* HfTa3Nb3C7 (R3m), at 2.5 GPa: r²SCAN cell volume per atom 11 Å³/atom
* Nb6V7 (R-3m): HSE06 density of states within about 0.4 eV of the Fermi energy 0.753 states/eV per atom
* SiSn (I-4), -0.8% biaxial strain in the (001) plane: M05-2X (remark: doubtful: the step to a band edge, which was taken from another method's bands, may not hold here) calculated band gap Eg 2.6 eV
* Ir4Mn (C2/m), at 4 GPa: PBEsol+DMFT largest lasting magnetic moment of any d shell in the paramagnetic regime 2.222 μB, maximum equal-time d-shell moment 2.856 μB
* AuZn2 (Immm): MS-PBEl cell volume per atom 15 Å³/atom
* Ba2AlGaSn2H2 (P3m1), +2.25% uniaxial strain along [0001], other dimensions held: HSE06 calculated min. direct gap 0.986 eV
* Au3GaTe4 (I-42m): r²SCAN bulk modulus 59 GPa
* Mg6FeCoC8 (P-1): HSE06 (remark: doubtful) ΔEf 0.3 eV/atom
* kotulskite (PdTe): HSE06 density of states within about 0.2 eV of the Fermi energy 0.358 states/eV per atom, mean Fermi velocity ⟨vF⟩ 7.253 10⁵ m/s
* YMgAl4 (F-43m), on the lattice of CaMgAl4: r²SCAN density of states within about 0.2 eV of the Fermi energy 0.630 states/eV per atom
* TaW2Mo5 (P4/mmm): HSE06 (remark: doubtful: it includes the strain energy of another functional's geometry) energy relative to the ordered I4/mmm structure -1.475 meV atom⁻¹
* PtSeO4 (Cmcm), at 2.5 GPa: r²SCAN+rVV10 (remark: doubtful) directionally averaged hole effective mass (harmonic mean) 2.135 mₑ
* Fe2Co2Ni3 (Cmmm): EAM (force field) lowest zone-center optical phonon frequency (negative if imaginary) -96.67 cm-1
* Co4Au5 (I4/mmm): EAM (force field) (remark: doubtful: it relaxed to a cell whose proportions differ from the given one's by over 8%) G_VRH 45.34 GPa, isotropic Young's modulus in the Voigt–Reuss–Hill (VRH) scheme 125.4 GPa, elastic stiffness coefficient c11 250.4 GPa, elastic stiffness coefficient c12 124.2 GPa, elastic stiffness coefficient c13 163.0 GPa, elastic stiffness coefficient c33 202.3 GPa
* In4Ga3P6Sb (R3m): r²SCAN ΔEf -0.4 eV/atom
* CS14 (R-3m): DD-r²SCANH calculated band gap Eg 4.2 eV
* Cs2PbClI3 (Immm): rSCAN calculated min. direct gap 2.292 eV
* UAgCu4 (F-43m): r²SCAN (remark: not the ground state) net magnetic moment μ 0.4 μB/atom
* LaYAl2O6 (R32): PBEsol (remark: doubtful) directionally averaged hole effective mass (harmonic mean) 0.995 mₑ
* Cu2SnTe3 (Imm2), +1% biaxial strain in the (010) plane: optB88-vdW density of states within about 0.2 eV of the Fermi energy 0.223 states/eV per atom, E_strain 1.675 meV atom⁻¹, average in-plane normal stress (+ tensile, − compressive) 0.776 GPa
* Cr3Rh13 (Amm2): PBEsol lattice parameter a 7.469 Å, unit-cell edge length b 7.479 Å, unit cell dimension c 7.542 Å, D_calc 11.78 g/cm³, average nearest-neighbour interatomic distance 2.583 Å, minimum first-shell coordination distance d_min of Rh 2.543 Å
* IrCuAl2 (Cmme), -1.6% uniaxial strain along [010]: PET-OMat-S (machine-learned potential) E_strain 3.014 meV atom⁻¹, uniaxial stress (+ tensile, − compressive) -4.472 GPa
* SnGe8C (R3m): GFN1-xTB (tight binding) cell volume per atom 23 Å³/atom
* LaOs2In2B (P4/mmm): PET-OMat-S (machine-learned potential) cell volume per atom 19 Å³/atom